crystal & space group & case & method & result \\
\hline
Mg2Sc4Sn3Si & Amm2 & - & r²SCAN & average volume per atom 22.1 Å3/atom \\
RhTiAs(110) & F$\bar{4}$3m & 6.2-Å-thick slab & GGA-PBEsol & surface energy 1.95 J/m^2 \\
BaPdCl4 & Pbcn & (010) surface, 12.4 Å film & r²SCAN & electron affinity (EA) 4.22 eV \\
Co$_{2}$Ge$_{3}$ & C2/c & - & MACE-MPA-0 (machine-learned potential) & bulk modulus B$_{0}$ 110 GPa \\